## monoclinic HfO2 (space group P21/c), Lu on Hf's site next to Sn on Hf's site, charge +1, spin 1, about C1 symmetry, nucleus: O with 3 Hf at 2.05 to 2.21 Å, 2.58 Å from the atom with the most spin
r2SCAN on HSE06 geometries results
remark: in a test radical the isotropic part was over 25% off the all-electron value
Fermi contact hyperfine coupling a_iso of ¹⁷O: -10.8 MHz
¹⁷O dipolar hyperfine coupling T (A∥ = a_iso + 2T): -9.67 MHz

## corundum (aluminium oxide), chlorine substituting for oxygen adjacent to gallium substituting for aluminum, charge 0, spin 1/2, about C1 symmetry, nucleus: O with 3 Al at 1.81 to 1.93 Å, 2.42 Å from the atom with the most spin
HSE06 results
remark: this charge is never the stable one
Fermi contact hyperfine coupling a_iso of ¹⁷O: -33.8 MHz
¹⁷O dipolar hyperfine coupling T (A∥ = a_iso + 2T): -4.80 MHz
¹⁷O quadrupole coupling constant: 2.30 MHz
electric field gradient asymmetry parameter: 0.82
site spin magnetisation (Voronoi-cell integration): 0.036 electrons
integrated s spin density inside the atomic PAW sphere: 0.004 electrons

## alpha-quartz silicon dioxide (space group P3₂21), fluorine substituting for oxygen adjacent to zirconium substituting for silicon, charge 0, spin 1/2, about C1 symmetry, nucleus: O with 2 Si at 1.61 to 1.62 Å, 3.68 Å from the atom with the most spin
HSE06 results
remark: this charge is never the stable one
Fermi contact hyperfine coupling a_iso of ¹⁷O: -34.7 MHz
¹⁷O dipolar hyperfine coupling T (A∥ = a_iso + 2T): -6.14 MHz
¹⁷O quadrupole coupling constant: -5.50 MHz
electric field gradient asymmetry parameter: 0.27
site spin magnetisation (Voronoi-cell integration): 0.052 electrons
integrated s spin density inside the atomic PAW sphere: 0.004 electrons

## HZO (space group Pc), strontium substituting for hafnium adjacent to tantalum substituting for hafnium, polar orthorhombic phase, Hf and Zr in alternate (001) planes, charge 0, spin 1/2, about C1 symmetry, nucleus: O with 1 O at 2.08 Å, 2 Zr at 2.20 to 2.33 Å and 2 Hf at 2.21 to 2.24 Å, 2.08 Å from the atom with the most spin
PBEsol on HSE06 geometries results
remark: this charge is never the stable one
Fermi contact hyperfine coupling a_iso of ¹⁷O: -51.7 MHz
¹⁷O dipolar hyperfine coupling T (A∥ = a_iso + 2T): -54.8 MHz
¹⁷O quadrupole coupling constant: -4.97 MHz
site spin magnetisation (Voronoi-cell integration): 0.345 electrons